Task: estimate the r2SCAN+rVV10 result for Nb2 cluster adsorbed on monolayer MoS₂ (unreacted with the surface) (remark: this method missed its lab check; the heaped form may be barely stable, or a saddle).
Answer: energy of the heaped or upright form less the flat-lying form 1.89 eV

Task: estimate the PBEsol on r2SCAN+rVV10 geometries result for a slab model of the orthorhombic Pca21 ZrO₂ (001) surface (free-standing, 6 cation layers) (polar axis c, at +1.5% biaxial strain, with 1 × (OH⁻ added on the positive face and H⁺ added on the negative face) per 27 Å² cell) (remark: not checked against measurements).
Answer: surface energy γ (mean of both faces, relative to the equally strained crystal and free H2O at 0 K) 1.1 J/m2, energy relative to the bulk monoclinic (P21/c) phase without strain and free H2O at 0 K 403.3 meV per cation and bulk energy difference ΔE (equally strained parent crystal minus unstrained monoclinic P21/c) 78.6 meV per cation

Task: estimate the harmonic transition-state theory on r2SCAN+rVV10//rev-vdW-DF2 result for breakdown of CH₂OH already adsorbed on Al/Ir-terminated IrAl(110) into CH₂* and OH* (remark: the same calculation in rev-vdW-DF2 missed its lab check on barriers).
Answer: decadic logarithm of the forward rate coefficient in s⁻¹ at 200 °C 8.9, decadic logarithm of the forward rate coefficient in s⁻¹ at 300 °C 9.7, decadic logarithm of the forward rate coefficient in s⁻¹ at 400 °C 10.2 and log10 of the reverse rate coefficient in s⁻¹ per surface site at 300 °C, for unit coverages of the reacting species 5.3

Q: What does RPBE give for silver substituting for cobalt (Ag(Co)) in cobalt monosilicide (P2₁3) (remark: not checked against measurements)?
A: The relative formation energy of Ag (most stable site = 0) under extreme Co-rich conditions, at which a native defect forms at no energy cost is 1.77 eV, the relative formation energy of Ag (most stable site = 0) under extreme Si-rich conditions, at which a native defect forms at no energy cost is 0.00 eV and the relative formation energy of Ag (most stable site = 0) at chemical potentials midway between the two limits is 0.05 eV.